- K$_{2}$TeO$_{3}$(0001) surface (P-3): r2SCAN+rVV10 surface energy 0.35 J/m²
- B4As3S4 (P-3), (0001) surface: r2SCAN+rVV10 surface energy 0.13 J/m²
- Ta$_{3}$AlC (tantalum aluminum carbide) (Cmcm), (011) slab: DFT-r2SCAN surface energy 2.77 J/m²
- MoCd$_{7}$As$_{16}$ (molybdenum cadmium arsenide) (I222), (010) slab: DFT-r2SCAN surface energy 0.46 J/m²
- HfNbC2 (R-3m), (10-14) surface: DFT-PBEsol surface energy 1.78 J/m²
- K$_{2}$CuVSe$_{4}$ (potassium copper vanadium selenide) (Fddd), (011) slab: r2SCAN+rVV10 surface energy 0.26 J/m²
- MgUHf$_{22}$O$_{24}$N$_{16}$(010) surface (P1): DFT-r2SCAN (remark: may be polar) surface energy 1.33 J/m²
- Pb$_{2}$SF$_{2}$(001) surface (I4/mmm): r2SCAN+rVV10 surface energy 0.42 J/m²
- CuNi$_{2}$S$_{4}$ (copper nickel sulfide) (Fd-3m), (311) slab: DFT-r2SCAN surface energy 0.69 J/m²
- Mg2SnSiP4 (I-4), (100) surface: r2SCAN+rVV10 surface energy 1.17 J/m²
- half-Heusler ScPtSb(100) surface (F-43m): DFT-r2SCAN surface energy 1.40 J/m²
- intermetallic Ni$_{3}$CuZn$_{4}$(301) surface (P4/mmm), non-spin-polarized: DFT-r2SCAN surface energy 1.62 J/m²
- Nb$_{6}$I$_{13}$F(010) surface (Cc): r2SCAN+rVV10 surface energy 0.12 J/m²
- BaNd2Ir2H12Te (C2/m), (001) surface: DFT-r2SCAN surface energy 0.32 J/m²
- monoclinic Na$_{3}$ScF$_{6}$(11-3) surface: r2SCAN+rVV10 surface energy 0.60 J/m²
- Ag$_{2}$HgSiSe$_{2}$S$_{2}$(20-1) surface (C2): DFT-r2SCAN (remark: perhaps lowered by a distortion) surface energy 0.31 J/m²